Calculated properties

We ran DFT (r2SCAN) on an O atom (bonded to 1 In and 2 Ga; 3.33 Å from the defect) at interstitial H (charge -1; as H on metal; nearest metals In at 1.8 Å, Ga at 2.7 Å, Ga at 2.7 Å, Zn at 2.8 Å and Zn at 2.9 Å) in amorphous InGaZnO_x (In/Ga/Zn molar ratio 1/3/2) (remark: not checked against measurements; a learned potential made the glass; usually not the lowest form at this charge; without the cell's charged background, about 0.2 eV higher per unit of positive charge; with the core hole its sign may differ) and found that its initial-state O 1s binding-energy shift (relative to its element's mean in the defect-free film) is 0.26 eV and its initial-state O 1s binding-energy shift (relative to the same atom without the defect) is 0.02 eV.

When Al (aluminium) (r2SCAN structure) is calculated with DFT (r2SCAN), the mean Fermi velocity is 16.6 ×10⁵ m/s.

When N_O in amorphous In-Ga-Zn-O (In:Ga:Zn = 10:1:1) (at an O site originally bonded to In at 2.01 Å, In at 2.12 Å, In at 2.14 Å, Fermi level at the conduction band minimum, against ½N2 and ½O2) is calculated with DFT (r2SCAN) (remark: a learned potential made the glass; not checked against measurements, and a related check on crystals missed; a single hole may be bound too weakly; one site in one model), the formation energy (charge 0) is 4.68 eV.

When Ta((CH3)3CNH)(NH) adsorbed on N-terminated ε-TaN(10-11) is calculated with r2SCAN+rVV10//rev-vdW-DF2 (remark: the same calculation in rev-vdW-DF2 missed its lab check), the formation energy (against Ta(s), CH4(g), NH3(g) and H2(g)) is 0.12 eV.

We ran DD-r2SCAN on Ga on Si's site next to interstitial Li in diamond cubic Si (Fd-3m) (in its lowest form at each charge) and found that its relaxation volume (charge 0) is 8.4 Å³, its slope of the formation energy with tensile biaxial strain in the (001) plane (charge 0) is -66 meV/%, its slope of the formation energy with tensile strain under uniaxial stress along [110] (charge 0, minimum over orientations) is -33 meV/% and its slope of the formation energy with tensile strain under uniaxial stress along [110] (charge 0, maximum over orientations) is -28 meV/%.

When gaseous GaH(OMe) (name: hydrido(methoxo)gallium) is calculated with B2GP-PLYP-D3(BJ)//ωB97X-D3(BJ) (remark: not checked against measurements), the vertical ionization energy is 8.06 eV, the adiabatic ionization energy is 7.01 eV, the vertical electron affinity is 0.97 eV, the adiabatic electron affinity is 1.43 eV and the anion vertical detachment energy is 1.82 eV.

We ran PBEsol (partly with r2SCAN force constants) + T-matrix and Boltzmann transport on a beryllium dopant on an aluminum site in α-aluminium oxide (R-3c, No. 167) (charge -1, Be relaxed off the site, no free-carrier scattering, 1e20 defects/cm³, 300 K, relaxation-time approximation) (remark: the same calculation in r2SCAN missed its lab check on dopants that give free carriers; the defect's scattering is probably a little low) and found that its phonon frequency (below which 50% of the heat is carried) is 4.3 THz and its phonon mean free path (below which 50% of the heat is carried) is 49 nm.

When NiPr2⁻ formation from InCl2(NiPr2) by gas-phase DEA with loss of neutral InCl2 is calculated with PBE0-D3(BJ)//ωB97X-D3(BJ) (remark: not checked against measurements), the thermochemical threshold energy at 0 K is 1.64 eV.

We ran ωB97M-V//ωB97X-D3(BJ) on gaseous CH2(SiCl3)2 (name: bis(trichlorosilyl)methane) and found that its Cl 3p share of the extra electron's orbital in the relaxed anion is 37 %, its Si 3p share of the extra electron's orbital in the relaxed anion is 29 %, its Si 3s share of the extra electron's orbital in the relaxed anion is 26 %, its share of the extra electron's orbital in the relaxed anion that lies outside the free atoms' occupied shells is 4 % and its root-mean-square radius of the extra electron's orbital in the relaxed anion is 2.1 Å.

We ran DFT (r2SCAN) on B on Ga's site at the threading mixed (a+c) dislocation in GaN (P63mc) (Burgers vector 1/3⟨11-23⟩, line along [0001], glide plane (1-100), lowest core structure found, one defect per 10.4 Å of line) and found that its distance from B to its nearest atom (in the bulk, charge 0) is 1.66 Å, its Löwdin charge of B (in the bulk, charge 0) is 0.41 e and its relaxation volume (in the bulk, charge 0) is -13.2 Å³.

When Ru9Zn7Sb8 (Fm-3m) (r2SCAN structure) is calculated with LAK, the ballistic conductance per area (across the (001) plane) is 0.186 ×10¹⁵ S/m², the ballistic conductance per area (across the (110) plane) is 0.183 ×10¹⁵ S/m² and the ballistic conductance per area (across the (111) plane) is 0.187 ×10¹⁵ S/m².

When an In atom (neighbours O at 2.07, 2.08, 2.13, 2.17 and 2.23 Å; nearest metal In at 3.24 Å; 4.49 Å from the defect) at an O vacancy (charge +1; the missing O was bonded to 2 In and 1 Ga; nearest metals Ga at 1.8 Å, In at 2.3 Å, In at 2.4 Å, Ga at 3.2 Å and In at 3.4 Å) in a-InGaZnO4 (low density, 5.24 g/cc) is calculated with HSE06 on r2SCAN geometries (remark: a learned potential made the glass; this form is never the stable one in HSE06), the net s spin on the atom (in its PAW sphere) is 0.003 electrons, the net p spin on the atom (in its PAW sphere) is 0.001 electrons and the net d spin on the atom (in its PAW sphere) is 0.000 electrons.

When single Na atom on free-standing ML 1T-SnS2 with a top-bottom S vacancy pair at the shortest possible separation is calculated with RPBE on r2SCAN+rVV10 geometries (remark: the same calculation in r2SCAN+rVV10 missed its lab check), the energy relative to the free atom (at the transition state for passing through) is -0.74 eV and the energy relative to an adatom on the pristine sheet (at the transition state for passing through) is 1.24 eV.

We ran transition-state theory on HSE06-D3(BJ)//r2SCAN+rVV10 on HfCl4 adsorbed on a full inhibitor layer of acetylacetone (enol) (bound by Hacac + OH* → C5H7O2* + H2O; 3.3 per nm²) on amorphous HfO2 with 6.7 OH per 100 Å² of surface (1.19 nm² cell) (remark: not checked against measurements; one patch of a glass that a learned potential made; the adsorbed precursor has a lower state, perhaps behind a barrier; with estimated vibrations) and found that its log10 of the rate constant of molecular desorption in s⁻¹ (150 °C) is 10.9 and its log10 of the rate constant of molecular desorption in s⁻¹ (250 °C) is 12.4.

We ran LDA on rescaled PBEsol geometries on the ledge along [001] on the (110)-oriented surface of NiAl (nickel monoaluminide) (Pm-3m, No. 221) (unreconstructed, one layer high, from the vicinal (210) surface with terraces 6.1 Å wide, lowest-energy edge termination in PBEsol at midway chemical potentials, whose least coordinated atom is Al with 8 neighbours, with 0.5 more Al atoms per period than the crystal and its terraces would have) (remark: the same calculation in r2SCAN+rVV10 missed its lab check) and found that its step formation energy per period (chemical potentials midway between the pure elements' limits) is 311 meV, its step formation energy per length (chemical potentials midway between the pure elements' limits) is 109.6 meV/Å, its step formation energy per period (Ni-rich, at pure Ni's chemical potential) is 666 meV and its step formation energy per period (Al-rich, at pure Al's chemical potential) is -44 meV.

When gaseous NiCl(OH) (name: chloro(hydroxo)nickel) is calculated with ωB97M-V//ωB97X-D3(BJ), the Ni 3d share of the extra electron's orbital in the relaxed anion is 81 %, the Ni 4s share of the extra electron's orbital in the relaxed anion is 14 % and the root-mean-square radius of the extra electron's orbital in the relaxed anion is 1.1 Å.